r2SCAN run on diffusion of the pair of substitutional O and a vacancy on N sites along the Σ5 (001) twist grain boundary in rock-salt TiN (remark: not checked against measurements) finished: migration barrier along [310] = 2.58 eV, migration barrier along [-130] = 2.58 eV, minimum migration barrier over directions, relative to the bulk value = -0.83 eV, migration barrier in the easiest direction minus the bulk's, plus the segregation energy = -2.66 eV
HSE06 run on β-Ga2O3 (space group C2/m), Ca on Ga's site next to a vacancy of O, charge +3, spin 1, on the Ga site with 4 O at a mean 1.84 Å and the O site with 3 Ga at a mean 1.91 Å, about C1 symmetry, nucleus: Ca with 5 O at 2.09 to 2.50 Å, part of the defect, 2.37 Å from the atom with the most spin finished: ⁴³Ca nuclear quadrupole coupling constant = 2.43 MHz, EFG asymmetry parameter η = 0.29, Voronoi spin population of the atom = -0.007 electrons, PAW-sphere s spin population of the atom = -0.003 electrons, p-orbital spin population in the atom's PAW sphere = -0.001 electrons, d-orbital spin population in the atom's PAW sphere = -0.005 electrons
ωB97M-V//ωB97X-D3(BJ) run on abstraction reaction Ti(CH3)Cl3 + NH2 → Ti(CH2)Cl3 + NH3 in the gas phase (remark: this method missed its lab check on activation energies) finished: enthalpic barrier at 298 K from infinitely separated reactants along the doublet reaction path = 28.8 kJ/mol
RPBE run on N diffusion along the Σ3 (110) twist grain boundary in bcc Mo (remark: the same calculation in r2SCAN missed its lab check) finished: interstitial N migration energy along [1-12] = 1.50 eV, interstitial N migration energy along [1-1-1] = 1.51 eV